Simulation summary

Calculations on a Mg contact to AlN(10-10) with r2SCAN yield an interface energy of 1.20 J/m².

Calculations on a WC contact to Ge(111) with r2SCAN yield an interface energy of 2.56 J/m².

Calculations on an Ag3Sb contact to AlN(0001) with r2SCAN yield an interface energy of 1.91 J/m².

With r2SCAN, we obtain for a HfH2 contact to 3C-SiC(110) an interface energy of 2.01 J/m².

Calculations on a ScPd contact to GaAs(100) with r2SCAN yield an interface energy of 0.09 J/m².

With r2SCAN, we obtain for a Nb6C5 contact to β-Ga2O3(-201) an interface energy of 0.12 J/m².

Calculations on a Sn contact to AlGaN2(000-1) with r2SCAN yield an interface energy of 1.53 J/m².

With r2SCAN, we obtain for Sb on AlGaAs2(110) an interface energy of 0.67 J/m².